Compound	System	Method	Remark	Result
IrSi growth on Si-terminated IrSi(011) (unit cell with b < a < c) by thermal ALD with Ir(CH$_2$CHCH$_2$)(CO)$_3$, SiHCl$_3$ and H$_2$ dosed in that order	doses: 10 Pa for 2 s then 100 Pa for 10 s then 100 Pa for 10 s, with 5 s purges	a mean-field microkinetic model on r2SCAN+rVV10//rev-vdW-DF2 (worse than guessing on published processes)	this model missed its lab check; growth from the precursor alone may be false; the model has no sink for the precursor's carbon, so any that stays limits growth; no growth of IrSi; that may be false, as this functional puts deposition too far uphill	net Si growth per cycle (200 °C) 0.00 atoms/nm²
thermal ALD of TiSi2 on Si-terminated C49-TiSi2(021) (axes a < c < b) from Ti(CH3)2Cp2, then Si2Cl6, then H2	doses: 10 Pa for 2 s then 100 Pa for 10 s then 100 Pa for 10 s, with 5 s purges	a mean-field microkinetic model on RPBE//rev-vdW-DF2 (worse than guessing on published processes)	this model missed its lab check; the model has no sink for the precursor's carbon, so any that stays limits growth; no growth of TiSi2; that may be false, as this functional puts deposition too far uphill	net Si growth per cycle (400 °C) 0.00 atoms/nm²; net Ti growth per cycle (400 °C) 0.00 atoms/nm²
thermal ALD of TiSi on Si-terminated TiSi(210) (axes b < c < a) from Ti(CH3)2Cp2, then SiH3CH3	doses: 10 Pa for 2 s then 100 Pa for 10 s, with 5 s purges	a mean-field microkinetic model on RPBE//rev-vdW-DF2 (worse than guessing on published processes)	this model missed its lab check; growth from the precursor alone may be false; the model has no sink for the precursor's carbon, so any that stays limits growth; no growth of TiSi, with solid C favoured; that may be false, as this functional puts deposition too far uphill; not yet steady	net Si growth per cycle (100 °C) 0.00 atoms/nm²; net Ti growth per cycle (100 °C) 0.00 atoms/nm²
thermal ALD of Ti5Si3 on Si/Ti-terminated Ti5Si3(0001) from Ti(CH3)2Cp2, then Si2Cl6, then H2	doses: 10 Pa for 2 s then 100 Pa for 10 s then 100 Pa for 10 s, with 5 s purges	a mean-field microkinetic model on r2SCAN+rVV10//rev-vdW-DF2 (worse than guessing on published processes)	this model missed its lab check; the model has no sink for the precursor's carbon, so any that stays limits growth; some by-products' volatility is assumed; saturation is unsure, as dense layers rebuild the surface; etching, with solid SiC favoured; that may be false, as this functional puts deposition too far uphill	net Si growth per cycle (400 °C) -0.43 atoms/nm²; net Ti growth per cycle (400 °C) -0.72 atoms/nm²
thermal ALD of ZrSi2 on Si-terminated ZrSi2(021) (axes c < a < b) from Zr(N(CH3)2)3Cp, then Si2H6	doses: 10 Pa for 2 s then 100 Pa for 10 s, with 5 s purges	a mean-field microkinetic model on r2SCAN+rVV10//rev-vdW-DF2 (worse than guessing on published processes)	this model missed its lab check; the model has no sink for the precursor's carbon, so any that stays limits growth; no growth of ZrSi2, with solid Si3N4 favoured; that may be false, as this functional puts deposition too far uphill	net Si growth per cycle (100 °C) 0.00 atoms/nm²; net Zr growth per cycle (100 °C) 0.00 atoms/nm²